Computed values

rev-vdW-DF2//r2SCAN+rVV10 gives the reaction N-H* + MoO2Cl2 → N-MoO2Cl* + HCl on aminated monoclinic HfO2(001) surface with 3.8 NH2 and 3.8 OH groups per nm² (all in bridging sites) (1.06 nm² cell) (remark: r2SCAN+rVV10 missed its lab check on barriers; a higher saddle may lie on the way; the slab has a lower form) an ETS − EIS, with the adsorbed state as initial state (IS) of 1.09 eV and a TS energy relative to separated reactants of -0.43 eV.